DFT results

| Formula | Case | Functional | Remark | q_Bader(Na) at the energy minimum [e] | Volume assigned to sodium at rest by Bader partitioning of the charge density [Å³] | Magnetic moment on Na at its relaxed site [μB] | Minimum interatomic distance to Na at its resting site [angstrom] |
|---|---|---|---|---|---|---|---|
| amorphous Ni₅₀Zr₅₀ with one added Na atom | relaxation started from the biggest holes in the network, averaged over sites | r2SCAN | a learned potential made the glass | 0.70 | 7.7 | 0 | 2.61 |